Simulation summary

r2SCAN predicts that Rb2LiCoF6 [Fm-3m] has a total magnetic moment per atom of 0.0 μ_B/atom. PBEsol predicts that HgWO4 [C2/c] has a total magnetic moment per atom of 0.0 μ_B/atom. r2SCAN gives IrF₄ (iridium(IV) fluoride) [Fdd2] a total magnetic moment per atom of 0.2 μ_B/atom. r2SCAN gives Ba2CeSbO6 [C2/m] (remark: the magnetic order is undecided) a total magnetic moment per atom of 0.1 μ_B/atom. PBE predicts that titanium niobium hydride (Ti₃NbH₆) [R3̄m] has a total magnetic moment per atom of 0.1 μ_B/atom. r2SCAN+rVV10 gives Gd₃NCl₆ [C2/m] (remark: the magnetic order is undecided) a total magnetic moment per atom of 0.7 μ_B/atom. PBE gives europium tungsten boride (EuW₂B₆) [Immm] a total magnetic moment per atom of 0.7 μ_B/atom. r2SCAN predicts that strontium calcium vanadium oxide (Sr₃CaV₄O₁₂) [I4/mmm] (remark: the magnetic order is undecided) has a total magnetic moment per atom of 0.0 μ_B/atom. HSE06 gives BaSrScSbO6 [I-4] a total magnetic moment per atom of 0.0 μ_B/atom. r2SCAN predicts that potassium sodium aluminum hydride (K₂NaAlH₅) [Pmm2] has a total magnetic moment per atom of 0.0 μ_B/atom. r2SCAN predicts that potassium niobium sulfide (K₃NbS₄) [I4̄3m] has a total magnetic moment per atom of 0.0 μ_B/atom. r2SCAN predicts that intermetallic Ti₄Re₃Cu [P4/mmm] has a total magnetic moment per atom of 0.0 μ_B/atom.